Simulation summary

compound & space group & system & method & remark & formation energy from the elements [eV/atom] & experiment \\
\hline
CuI & P-3m1 & - & PET-OMat-S (machine-learned potential) & doubtful: it includes the strain energy of another functional's geometry & -0.24 & CuI (F-43m): formation enthalpy = -67.8 kJ/mol (298.15 K) \\
monoclinic ordered MnS$_{0.5}$Te$_{0.5}$ & Cm & - & DFT-PBE & - & -0.25 & - \\
tetragonal KBiTi$_{2}$O$_{6}$ & I$\bar{4}$2m & - & DFT-PBEsol & - & -2.50 & - \\
monoclinic Cd$_{2}$ZnO$_{3}$ & C2/m & - & rev-vdW-DF2 & doubtful: it includes the strain energy of another functional's geometry & -1.01 & - \\
trigonal CdMnTe$_{2}$ & P$\bar{3}$m1 & - & DFT (LDA) & - & -0.08 & - \\
orthorhombic ordered Sn$_{0.25}$Ge$_{0.75}$Te & Cmmm & - & DFT-PBEsol & - & -0.21 & - \\
2H-SiC & P6$_{3}$mc & - & DFT (r2SCAN) & doubtful: it includes the strain energy of another functional's geometry & -0.36 & SiC (cubic, F-43m): formation enthalpy = -65 kJ/mol \\
orthorhombic SnWO$_{5}$ & Pmc2$_{1}$ & - & DFT-PBE & doubtful: it includes the strain energy of another functional's geometry & -1.75 & - \\
hexagonal ordered W$_{0.5}$Mo$_{0.5}$Co$_{3}$ & P$\bar{6}$m2 & - & DFT (LDA) & doubtful: it includes the strain energy of another functional's geometry & -0.15 & - \\
monoclinic Pb$_{3}$Zr$_{2}$TiO$_{9}$ & Pm & - & WC & - & -2.57 & - \\
trigonal In$_{4}$PAs$_{2}$Sb & P3m1 & P3m1 ordered phase, 10% dissimilar pairs & DFT (r2SCAN) & - & -0.31 & - \\
tetragonal AgCd$_{2}$CCl & P4/mmm & - & MACE-MPA-0 (machine-learned potential) & - & 0.29 & - \\